Computed values

am-InGaZnO₄, Ga atom (bonded to 4 O; 3.15 Å from the defect) at an O vacancy (charge +2; the missing O was bonded to 1 Ga and 2 Zn; nearest metals Zn at 2.2 Å, Ga at 2.5 Å, Zn at 2.8 Å, Ga at 3.1 Å and Ga at 3.5 Å); HSE06 on r2SCAN geometries (remark: such values missed their lab check; a learned potential made the glass); ⁷¹Ga quadrupolar coupling constant C_Q: -29.6 MHz